{"formula": "CuFeTeS", "sg": "P3m1", "xc": "r2SCAN", "volume [Å³ per atom]": 21.8}
{"formula": "FeHfNS2", "sg": "C2/m", "xc": "r²SCAN+rVV10", "volume [Å³ per atom]": 16.7}
{"formula": "Y4FeAs4O", "sg": "P21/m", "xc": "r²SCAN+rVV10", "volume [Å³ per atom]": 21.9}
{"formula": "Fe6IrPd4Pt", "sg": "P4/mmm", "xc": "r2SCAN", "volume [Å³ per atom]": 13.8}
{"formula": "FeVO3", "sg": "R-3", "xc": "HSE06", "volume [Å³ per atom]": 10.1}
{"formula": "Cu₈Bi", "sg": "I4/mmm, no. 139", "xc": "r2SCAN", "volume [Å³ per atom]": 13.2}
{"formula": "ZrV₂S₅", "sg": "P1̄, no. 2", "xc": "r²SCAN+rVV10", "volume [Å³ per atom]": 19.5}
{"formula": "Ti₃RuO₈", "sg": "Immm, no. 71", "xc": "r2SCAN", "volume [Å³ per atom]": 10.5}
{"formula": "LaTi₃O₆", "sg": "C2/c, no. 15", "xc": "r²SCAN+U", "volume [Å³ per atom]": 12.1}
{"formula": "Mn₂Co₄SiP", "sg": "P4/mmm, no. 123", "xc": "r2SCAN", "volume [Å³ per atom]": 10.9}
{"formula": "NiGe₄", "sg": "I4/mmm, no. 139", "xc": "r2SCAN", "volume [Å³ per atom]": 17.1}
{"formula": "ScTa3", "sg": "P63/mmc", "xc": "r2SCAN", "volume [Å³ per atom]": 19.7}
{"formula": "Ni₂Cu₃Bi₃", "sg": "P3̄, no. 147", "xc": "r²SCAN+rVV10", "volume [Å³ per atom]": 19.9}
{"formula": "Mn₃Ru", "sg": "P4/mmm, no. 123", "xc": "r2SCAN", "volume [Å³ per atom]": 13.9}
{"formula": "NiPd2Se", "sg": "Cmcm", "xc": "r2SCAN", "volume [Å³ per atom]": 15.0}
{"formula": "Hg2XeF6", "sg": "Cmce", "xc": "r2SCAN", "volume [Å³ per atom]": 17.5}